Simulation summary

[DD-PBE0 on HSE06 geometries] zinc-blende GaAs, Ga_{As} defect, spin-3/2 center with charge +1 and near-T_d symmetry (remark: the ground state is unsure): integrated spin density summed over all As sites = 1.20 electrons, integrated spin density summed over all Ga sites = 1.80 electrons